First-principles data

crystal & space group & method & result \\
\hline
Ti2GeN & R-3m, No. 166 & r²SCAN & field gradient Vzz (Ti) -0.17 ×10²¹ V/m²; field gradient's asymmetry (Ti) 0.00; quadrupole coupling size (Ti) 1.04 MHz; highest NQR line (Ti) 0.224 MHz; field gradient Vzz (Ge) -21.0 ×10²¹ V/m²; field gradient's asymmetry (Ge) 0.00 \\
Sc6Cu5Ge & Immm & r²SCAN & field gradient Vzz (Ge) 0.97 ×10²¹ V/m²; field gradient's asymmetry (Ge) 0.34; quadrupole coupling size (Ge) 4.59 MHz; highest NQR line (Ge) 0.758 MHz \\
TbPdZn & P-62m, No. 189 & r²SCAN & field gradient Vzz (Zn) 1.16 ×10²¹ V/m²; field gradient's asymmetry (Zn) 0.94; quadrupole coupling size (Zn) 3.42 MHz; highest NQR line (Zn) 0.912 MHz \\
Sr3ScHf2As6 & C2/m & r2SCAN+rVV10 & field gradient Vzz (Sc) -0.53 ×10²¹ V/m²; field gradient's asymmetry (Sc) 0.03; quadrupole coupling size (Sc) 2.83 MHz; highest NQR line (Sc) 0.606 MHz; field gradient Vzz (Hf) -2.53 ×10²¹ V/m²; field gradient's asymmetry (Hf) 0.02 \\